Simulation summary

DFT (r2SCAN) predicts that AcNaTe2 (space group P6_3/mmc) has an electron band mass of 0.49 m_0.